HfCu (P4/nmm) was studied in r2SCAN, where its lowest zone-center optical phonon frequency (negative if imaginary) equals 122.3 cm-1.
Within PBEsol, Sc2Al2AsS3 (Imm2) is found to have an incompressibility of 76 GPa.